DFT results

r²SCAN gives the (100) surface of BaThSiO5 in P21/c a surface energy σ of 0.64 J/m2.

r²SCAN gives the LaGa<sub>6</sub> (211) surface in P4/nbm a surface energy σ of 0.86 J/m2.

r²SCAN gives the (110) surface of MnCr3O6 in P21 a surface energy σ of 1.37 J/m2.

r²SCAN predicts that the Cs<sub>8</sub>Ta<sub>5</sub>V<sub>3</sub>N<sub>16</sub> (100) surface in P-43m has a surface energy σ of 1.50 J/m2.

PBEsol predicts that the C14 W<sub>2</sub>Co<sub>3</sub>Si (0001) surface (no spin) has a surface energy σ of 3.15 J/m2.

r²SCAN predicts that the (201) surface of BaPrAlTiO6 in P4mm has a surface energy σ of 1.37 J/m2.

r2SCAN+rVV10 gives the (01-15) surface of (COS)(CO2)7 in R3 a surface energy σ of 0.12 J/m2.

r²SCAN gives the Cd<sub>3</sub>Sn (111) surface in Pm-3m a surface energy σ of 0.40 J/m2.

r²SCAN gives the LaRuGe (001) surface in I4/mmm a surface energy σ of 0.37 J/m2.

r²SCAN predicts that the (221) surface of PtIn in Pm-3m has a surface energy σ of 0.86 J/m2.

PBEsol predicts that the TiTa<sub>6</sub>MoP<sub>8</sub> (023) surface in Cmm2 has a surface energy σ of 2.57 J/m2.

r²SCAN gives the CsRb<sub>3</sub>Lu<sub>4</sub>O<sub>8</sub> (10-11) surface in R-3m a surface energy σ of 0.98 J/m2.

r²SCAN gives the Nb<sub>6</sub>O (103) surface in Fddd a surface energy σ of 2.41 J/m2.

LDA gives the Ni<sub>6</sub>GeP<sub>2</sub> (11-23) surface in P-62c (no spin) a surface energy σ of 1.63 J/m2.

r²SCAN predicts that the (201) surface of SnGe25Si14 in P-4 (remark: may be polar) has a surface energy σ of 1.34 J/m2.

r²SCAN predicts that the (100) surface of Sc2Co21B6 in Fm-3m has a surface energy σ of 2.46 J/m2.